Calculated properties

formula & space group & system & theory & remark & result \\
\hline
hydroxyl-covered monoclinic HfO2(-111) with OH densities of 2.3 nm⁻² (terminal) and 2.3 nm⁻² (bridging) & - & O atom (bonded to C, and to Hf of the surface; O-C 1.16 Å, O-surface Hf 2.50 Å) of intact adsorbed Co(CO)3(NO), coverage 0.76 × 10¹⁴ cm⁻² & HSE06 ΔSCF on r2SCAN+rVV10 geometries & its lab check passed, but had no case like this; a bond of the surface opens & BE(O 1s) relative to E_vac of the surface prior to adsorption (single-line experimental calibration) 538.53 eV; ΔBE(O 1s) vs. the substrate peak 3.33 eV \\
MgO & Fm-3m & N on O's site next to a vacancy of Mg, charge -1, spin 1, about C2v symmetry, nucleus: O with 5 Mg at 1.99 to 2.06 Å, 3.05 Å from the atom with the most spin, mean of 4 alike & HSE06 hybrid DFT & - & oxygen-17 hyperfine interaction tensor eigenvalue closest to zero -0.09 MHz; ¹⁷O HFC principal value Aii (second largest in magnitude) -0.11 MHz; oxygen-17 hyperfine interaction tensor eigenvalue farthest from zero -7.13 MHz; A_iso^core(¹⁷O) 1.72 MHz \\
sublimation La2(C2H12B2N)6(s) → La2(C2H12B2N)6(g) (C2H12B2N has SMILES [BH3-][N+]([BH3-])(C)C) & - & molecular crystal, space group Pna21, 4 formula units per primitive cell, hypothetical packing copied from the Y analogue & r2SCAN-D4//rev-vdW-DF2 & the same calculation in rev-vdW-DF2 missed its lab check on differences between like compounds & vibrationless sublimation energy Δ_subE at 0 K 143.9 kJ mol⁻¹; heat of sublimation at 298 K (approximated as static energy − 2RT) 138.9 kJ mol⁻¹; D4 London dispersion contribution to the sublimation energy (no vibrations) 111.6 kJ mol⁻¹ \\
SnS2 under HfSSe (Se-Hf-S from the bottom), AbC AcB-stacked bilayer & - & atomic planes listed from the bottom, A/B/C for anions, layers strained to share one in-plane unit cell & optB86b-vdW & not checked against measurements & VBM relative to the vacuum level above -5.858 eV; conduction band minimum relative to the top vacuum level -5.327 eV \\